First-principles data

free-standing (010) slab of polar orthorhombic (Pca21) Hf0.5Zr0.5O2 with 8 cation layers, P along c, Hf and Zr ordered on alternate planes, F substituted for 2 O per 27 Å² on each face, 2 F per O removed by r²SCAN+rVV10 (remark: not checked against measurements) => in-plane surface stress τ in the direction of the 5.06 Å cell vector (positive in tension) 1.06 N/m, in-plane surface stress normal to the 5.06 Å lattice vector (positive = tensile) 2.14 N/m, absolute shear surface stress along the 5.06 Å lattice vector 0.04 N/m